## ZrIr2Si2 (I4/mmm)
r2SCAN meta-GGA results
heat of formation: -1.00 eV/atom

## PaON (Pnma)
r2SCAN meta-GGA results
atomic volume: 12.6 Å³/atom

## ReSiN3 (P-3m1)
r2SCAN+rVV10 results
ρ_calc: 8.23 g/cm³
energy relative to competing phases: 87 meV/atom
atomization energy per atom: 6.03 eV/atom
D(E_F): 0.07 per eV per atom

## MoTe2, doped with 10^18.4 cm⁻³ Sb, grown at 650 °C with anion share 0.3
VASP (PBEsol) results
remark: in holes, at the solubility limit
log₁₀(doping limit/cm⁻³): 18.45

## GaAlSiO5 (P-1)
evGW0 results
calculated bandgap energy: 8.10 eV

## ordered Cs0.2K0.8F (I4/m)
r2SCAN meta-GGA results
self-trapping energy for holes: 1.07 eV
separation between the STH level and the top of the valence band: 4.09 eV

## HfO2: monoclinic HfO2 with 1 N and 1 Si added, and 1 O removed, in charge state +2, structure f9b45b
Our DFT code (PBEsol) results
energy difference ΔE with respect to the starting configuration: -0.18 eV

## Cs2LiScBr6 (Fm-3m)
HSE06 hybrid DFT results
calculated smallest valence-to-conduction band separation at the same k-point: 4.38 eV

## SrCuC (C2/m)
r2SCAN meta-GGA results
atomic volume: 20.6 Å³/atom

## CdGe2I6 (P-31m)
DD-r2SCANH with spin-orbit coupling results
bandgap difference (lowest direct − fundamental, DD-r2SCANH): 0.25 eV

## MoCoP(210) surface (Pnma)
r2SCAN meta-GGA results
surface energy γ: 2.04 J m⁻²

## chabazite-type SiO2 at 1 bar and 300 K
PBE-D3(BJ) results
energy with respect to the quartz polymorph: 14.2 kJ/mol per T

## Zn3In2Se6 (R3)
r2SCAN+rVV10 results
heat of formation: -0.75 eV/atom

## LaPdBi(0001) surface (P63mc)
r2SCAN+rVV10 results
surface energy γ: 1.26 J m⁻²

## Nb3Ru2CuSn3 (Cc)
r2SCAN meta-GGA results
magnetization M: 0.00 μ_B/atom

## rhodium vanadate (Pnma)
DFT-LDA results
magnetization M: 0.00 μ_B/atom

## ThRu2SiC (Cmcm)
r2SCAN meta-GGA results
heat of formation: -0.68 eV/atom

## ThZr3Te(001) surface (I4/mmm)
r2SCAN+rVV10 results
WF: 2.57 eV

## C11H6O10 (P21/c)
DD-r2SCANH results
calculated bandgap energy: 6.01 eV

## bismuth trichloride (P-1)
HSE06+D3 results
calculated smallest valence-to-conduction band separation at the same k-point: 4.26 eV
ρ_calc: 4.66 g/cm³
energy relative to competing phases: 19 meV/atom
experimental value: BiCl3 (Pna21): density = 4.75 g/cm³ (given as specific gravity)

## NaAg2TaS4 (I-42m)
r2SCAN+rVV10 results
magnetization M: 0.00 μ_B/atom

## KLiBi2O6 (R3)
r2SCAN meta-GGA results
calculated smallest valence-to-conduction band separation at the same k-point: 2.19 eV

## AgCdInS3 (P1), compare: mixture
GGA-PBEsol results
PBEsol equilibrium volume: 24.13 Å³/atom
E_form at the PBEsol level: -0.488 eV/atom

## TlYO2Br2 (P21/m)
HSE06 hybrid DFT results
calculated smallest valence-to-conduction band separation at the same k-point: 2.56 eV